Crystal	System	Method	Result
(111)-oriented silicon in which every top surface atom carries one H atom	etch step (*Si)GeHF2 + HF(g) + H2O(g) → *SiH + GeHF3(g) + H2O(g) (HF breaking the last Ge-Si back bond, with H2O as the proton's relay), 1.15 nm² cell	r²SCAN+rVV10	Δμ_z per cell (TS − initial surface, z pointing out of the surface) 0.07 e Å; net charge on the reacting Si atom at the transition state from Hirshfeld population analysis 0.01 e; net charge on the reacting Ge atom at the transition state from Hirshfeld population analysis 0.45 e; net charge on the reacting F atom at the transition state from Hirshfeld population analysis -0.25 e; net charge on the reacting O atom at the transition state from Hirshfeld population analysis -0.13 e; Δμ per cell along the outward normal (final minus initial surface, any gaseous product removed) 0.28 e Å
α-quartz SiO2(0001) with 9.7 F per nm²	etch step (*O)SiF3 + HCl(g) → *OH + SiClF3(g) (HCl breaking the last Si-O back bond; once the site has reacted with 1 HF), 1.44 nm² cell	r²SCAN+rVV10	Δμ_z per cell (TS − initial surface, z pointing out of the surface) -0.14 e Å; Δμ per cell along the outward normal (final minus initial surface, any gaseous product removed) 0.01 e Å